Calculated properties

Sm2Ir3Ge5 (No. 72), (021) slab / r2SCAN meta-GGA / work function 4.2 eV
MgAl2SiN4 (I-42m) / r2SCAN meta-GGA / modulus of rigidity 120.5 GPa / elastic modulus 301 GPa
Ta2N (tantalum heminitride) (No. 164) / r2SCAN meta-GGA / mass density 15.60 g/cm^3 / energy relative to the most stable decomposition products 121 meV per atom / cohesive energy per atom 7.77 eV atom⁻¹ / DOS at the Fermi level 0.38 per eV per atom; vs experiment: Ta2N (P63/mmc): cohesive energy 7.98 eV per atom (atomization enthalpy at 298 K, thermochemical cycle); Ta2N (phase not stated): density 15.42 g/cm³ (300 K)
Ti2Mn (I4/mmm) / r2SCAN meta-GGA / E_form -0.1 eV atom⁻¹
tetragonal cupric chromite (No. 141) / the RPA on the spins' coupling (on r2SCAN+U's orbitals) / FM stabilisation energy in the random-phase approximation (RPA) -66 meV per magnetic atom
CaAl2O(BO3)2 (No. 167) / r2SCANh / calculated minimum direct band gap 6.35 eV / mass density 2.43 g/cm^3 / energy relative to the most stable decomposition products 22 meV per atom
Sb8Se3 (No. 166) / r2SCAN+rVV10 / E_form -0.1 eV atom⁻¹
CaB2C6 (Amm2) / r2SCAN meta-GGA / cell volume per atom 11 A^3/atom